Formula	Space group	Functional	Remark	Energy difference ΔE relative to the anatase polymorph [meV per atom]
brookite TiO2	Pbca	SevenNet-l3i5 (machine-learned potential)	-	15.50
SiO2	Pnma	GGA-PBEsol	-	3.20
cubic hafnium oxide	No. 225	GGA-PBE	doubtful: it includes the strain energy of another functional's geometry	80.57